HSE06 hybrid DFT gives SnO(SO4) (C2/c) a HSE06 Fermi surface complexity factor for electrons of 1, a HSE06 electron effective mass along the lightest direction of 0.47 m_0, an effective mass m* of electrons along the axis of largest mass from the HSE06 hybrid functional of 0.72 m_0, a minimum same-k energy spacing from the lowest conduction band to the next near the conduction band minimum in HSE06 of 2.74 eV, an assured electron complexity factor (HSE06) of 1 and an assured electron density-of-states effective mass (HSE06) of 0.61 m_0. HSE06 hybrid DFT gives beta-silver gallium oxide a HSE06 Fermi surface complexity factor for electrons of 1, a HSE06 electron effective mass along the lightest direction of 0.26 m_0, an effective mass m* of electrons along the axis of largest mass from the HSE06 hybrid functional of 0.31 m_0, an assured electron complexity factor (HSE06) of 1, an assured electron density-of-states effective mass (HSE06) of 0.28 m_0 and a smallest HSE06 direct gap between the first and second conduction bands near the band edge (up to 5 eV) of 3.89 eV. HSE06 hybrid DFT predicts that γ-Bi₂MoO₆ has a HSE06 Fermi surface complexity factor for electrons of 1.2, a HSE06 electron effective mass along the lightest direction of 0.86 m_0, an effective mass m* of electrons along the axis of largest mass from the HSE06 hybrid functional of 10.57 m_0, a minimum same-k energy spacing from the lowest conduction band to the next near the conduction band minimum in HSE06 of 0.03 eV, an assured electron complexity factor (HSE06) of 1.2 and an assured electron density-of-states effective mass (HSE06) of 1.76 m_0. HSE06 hybrid DFT predicts that ilmenite-type zinc metagermanate has a HSE06 Fermi surface complexity factor for electrons of 1, a HSE06 electron effective mass along the lightest direction of 0.27 m_0, an effective mass m* of electrons along the axis of largest mass from the HSE06 hybrid functional of 0.28 m_0, an assured electron complexity factor (HSE06) of 1, an assured electron density-of-states effective mass (HSE06) of 0.27 m_0 and a smallest HSE06 direct gap between the first and second conduction bands near the band edge (up to 5 eV) of 3.80 eV. HSE06 hybrid DFT gives cubic Mg₄B₆O₁₃ (I4̄3m, No. 217) a HSE06 Fermi surface complexity factor for electrons of 1, a HSE06 electron effective mass along the lightest direction of 0.64 m_0, an effective mass m* of electrons along the axis of largest mass from the HSE06 hybrid functional of 0.64 m_0, an assured electron complexity factor (HSE06) of 1, an assured electron density-of-states effective mass (HSE06) of 0.62 m_0 and a smallest HSE06 direct gap between the first and second conduction bands near the band edge (up to 5 eV) of 3.57 eV. HSE06 hybrid DFT gives rhombohedral LaAgO₂ (R3̄m, No. 166) a HSE06 Fermi surface complexity factor for electrons of 3.7, a HSE06 electron effective mass along the lightest direction of 0.69 m_0, an effective mass m* of electrons along the axis of largest mass from the HSE06 hybrid functional of 0.84 m_0, a minimum same-k energy spacing from the lowest conduction band to the next near the conduction band minimum in HSE06 of 2.09 eV, an assured electron complexity factor (HSE06) of 1.1 and an assured electron density-of-states effective mass (HSE06) of 0.78 m_0. HSE06 hybrid DFT predicts that cubic Zn₄B₆O₁₃ (I4̄3m, No. 217) has a HSE06 Fermi surface complexity factor for electrons of 1, a HSE06 electron effective mass along the lightest direction of 0.67 m_0, an effective mass m* of electrons along the axis of largest mass from the HSE06 hybrid functional of 0.67 m_0, an assured electron complexity factor (HSE06) of 1, an assured electron density-of-states effective mass (HSE06) of 0.65 m_0 and a smallest HSE06 direct gap between the first and second conduction bands near the band edge (up to 5 eV) of 3.83 eV. HSE06 hybrid DFT gives SrC2-II (C2/c) a HSE06 Fermi surface complexity factor for electrons of 1.3, a HSE06 electron effective mass along the lightest direction of 0.37 m_0, an effective mass m* of electrons along the axis of largest mass from the HSE06 hybrid functional of 1.49 m_0, an assured electron complexity factor (HSE06) of 1.3, an assured electron density-of-states effective mass (HSE06) of 0.58 m_0 and a smallest HSE06 direct gap between the first and second conduction bands near the band edge (up to 5 eV) of 3.20 eV. HSE06 hybrid DFT predicts that trigonal Mg₃Be₈Al₆Si₂N₁₆ (P3̄m1, No. 164) has a HSE06 Fermi surface complexity factor for electrons of 1.1, a HSE06 electron effective mass along the lightest direction of 0.50 m_0, an effective mass m* of electrons along the axis of largest mass from the HSE06 hybrid functional of 1.40 m_0, a minimum same-k energy spacing from the lowest conduction band to the next near the conduction band minimum in HSE06 of 0.14 eV, an assured electron complexity factor (HSE06) of 1.1 and an assured electron density-of-states effective mass (HSE06) of 0.69 m_0. HSE06 hybrid DFT gives orthorhombic Mg₃CdO₄ (Cmmm, No. 65) a HSE06 Fermi surface complexity factor for electrons of 1, a HSE06 electron effective mass along the lightest direction of 0.31 m_0, an effective mass m* of electrons along the axis of largest mass from the HSE06 hybrid functional of 0.33 m_0, an assured electron complexity factor (HSE06) of 1, an assured electron density-of-states effective mass (HSE06) of 0.31 m_0 and a smallest HSE06 direct gap between the first and second conduction bands near the band edge (up to 5 eV) of 3.76 eV.